Calculations on the olivine-type Ca2Se4Si(100) surface with r2SCAN+rVV10 yield an ionization potential of 5.74 eV.

Calculations on HgZn2Te3 (space group Imm2) (temperature: 300) with r2SCAN+rVV10 yield a lattice thermal conductivity along c at 300 K by the Boltzmann equation in r2SCAN of 1.97 W/(m K).

With r²SCAN, we obtain for Hf3AlB8 (space group P6/mmm) an energy of formation of -0.77 eV per atom.

With Boltzmann equation in r2SCAN+U+rVV10, we obtain for orthorhombic CuGeO3 (space group Pmma) (remark: without scattering by spins) a lattice thermal conductivity in r2SCAN+U with dispersion forces at 300 K in the worst direction of 3.66 W/(m K), a ratio of the best direction's lattice thermal conductivity to the worst's at 300 K by the Boltzmann equation in r2SCAN+U of 5.73 and a mean lattice thermal conductivity at 300 K by the Boltzmann equation in r2SCAN+U of 9.89 W/(m K).

With GGA-PBEsol, we obtain for Ag3Al5Ba (space group Cmcm, #63) a shear modulus of 32 GPa and a Young's modulus of 85 GPa.

With Boltzmann transport in two models of scattering (r2SCAN's bands fitted to HSE06's, with spin-orbit coupling), we obtain for BiSb3Te6 (space group R3m) (temperature: 900, bands: hse06, doping: 19) a two-signed Seebeck coefficient at 900 K of 0.0 μV/K.

Calculations on B4MgNi3O10 (space group P1, #1) with r2SCAN+U yield an energy of formation of -2.26 eV per atom.

Calculations on Co2CuGe2 (space group Pmma, #51) with r²SCAN yield a lowest plasma frequency of any direction of 3.03 eV, a highest plasma frequency of any direction of 6.41 eV, a plasma frequency along a of 4.09 eV, a plasma frequency along b of 6.41 eV, a plasma frequency along c of 3.03 eV and a root-mean-square Fermi velocity of 5.13 10⁵ m/s.